DFT results

1. monoclinic As4Se3SBr4 (space group Cm): SCAN (remark: doubtful: it includes the strain energy of another functional's geometry) energy relative to the composition-weighted average of AsSeBr and AsSBr in their P21/m forms 7.818 meV/atom